First-principles data

When YNiMn (Pmma) is calculated with GGA-PBEsol, the a is 3.699 Å, the b is 4.006 Å, the unit-cell parameter c is 6.824 Å, the ρ_calc is 6.652 g/cm3 and the mean NN distance is 2.423 Å.
When AlB2 (P6/mmm, hexagonal) (+2% uniaxial strain along [1-100]) is calculated with GW (G₀W₀@PBEsol), the calculated E_gap is 0.0 eV.
When MgFePd6 (P4/mmm, tetragonal) (+2% biaxial strain in the (001) plane, other dimensions held) is calculated with GGA-PBEsol, the density of electronic states g(E) within roughly 0.2 eV on either side of the Fermi level is 0.926 states/eV per atom, the spin polarization around the Fermi energy is -10.23 %, the maximum site-projected spin moment is 3.225 μB, the magnetocrystalline anisotropy K per atom (K > 0 for an easy axis) is -0.011 meV/atom, the magneto-crystalline anisotropy energy (MAE) per volume (positive values favour an easy axis) is -0.118 MJ/m³ and the local orbital moment on the most magnetic species is 0.061 μB.
We ran r2SCAN meta-GGA on Pd2CuSn (P4/mmm, tetragonal) (remark: without LO-TO splitting) and found that its highest optical phonon frequency at Γ is 202 cm-1.